Q: What does HSE06 + SOC give for hole-type charge carriers in cesium zirconium selenide (Cs$_{2}$ZrSe$_{3}$) (space group Cmcm)?
A: The Seebeck coefficient at 900 K (doping 1e+18 per cm³) is 689 μV/K, the Seebeck coefficient at 900 K (doping 1e+19 per cm³) is 491 μV/K, the Seebeck coefficient at 900 K (doping 1e+20 per cm³) is 294 μV/K and the Seebeck coefficient at 900 K (doping 1e+21 per cm³) is 107 μV/K.

Q: What does HSE06 + SOC give for electrons in the conduction band of strontium uranium oxide (SrUO$_{4}$) (space group R$\bar{3}$m) (remark: The electrons are so heavy that they may hop rather than move in bands, which the calculation assumes)?
A: The Seebeck coefficient at 900 K (doping 1e+18 per cm³) is -872 μV/K, the Seebeck coefficient at 900 K (doping 1e+19 per cm³) is -673 μV/K, the Seebeck coefficient at 900 K (doping 1e+20 per cm³) is -475 μV/K and the Seebeck coefficient at 900 K (doping 1e+21 per cm³) is -274 μV/K.